formula & space group & system & theory & remark & result \\
\hline
LiAsSe2 & Cc & As vacancy, in the growth that favours it most & r²SCAN with HSE06 band edges & - & formation energy with Fermi level at valence band top (charge -3) 4.10 eV \\
cubic RuYNaH$_{6}$ & F$\bar{4}$3m & Co at the Ru position, in the growth that favours it most & r²SCAN with HSE06 band edges & further charges may be stable & formation energy with Fermi level at valence band top (charge +3) -1.23 eV; formation energy with Fermi level at valence band top (charge +2) -1.41 eV; formation energy with Fermi level at valence band top (charge +1) -1.90 eV; formation energy with Fermi level at valence band top (charge 0) 1.22 eV; formation energy with Fermi level at valence band top (charge -1) 4.52 eV \\